Computed values

gaseous SiH3(OSiMe3), name: (trimethylsiloxy)silane / G0W0@ωB97X-D3(BJ)//ωB97X-D3(BJ) (remark: not checked against measurements) / binding energy of occupied level 11 (counted from the highest, with levels of like energy grouped) 22.2 eV / binding energy of occupied level 12 (counted from the highest, with levels of like energy grouped) 23.1 eV / binding energy of occupied level 13 (counted from the highest, with levels of like energy grouped) 30.5 eV
gaseous pyrazine / G0W0@ωB97X-D3(BJ)//ωB97X-D3(BJ) (remark: not checked against measurements) / binding energy of occupied level 11 (counted from the highest, with levels of like energy grouped) 21.5 eV / binding energy of occupied level 12 (counted from the highest, with levels of like energy grouped) 21.5 eV / binding energy of occupied level 13 (counted from the highest, with levels of like energy grouped) 24.9 eV / binding energy of occupied level 14 (counted from the highest, with levels of like energy grouped) 28.3 eV / binding energy of occupied level 15 (counted from the highest, with levels of like energy grouped) 30.3 eV